Q: What does r2SCAN+rVV10 give for an I atom (in I3Ti; bonded to Ti, and to 3 W of the surface; one of 2 alike) of reacted TiI4 (split into I3Ti (on W) and I (on W)) on pristine tungsten (110) substrate (coverage 0.88 per nm²) (remark: other products may be lower)?
A: The internuclear distance of the iodine-titanium bond is 3.06 Å, the d_min(I_ads–W_surf) is 2.88 Å, the longest adsorbate–surface I–W bond is 3.05 Å and the vertical distance above the highest heavy atom of the adsorbate-free surface is 2.4 Å.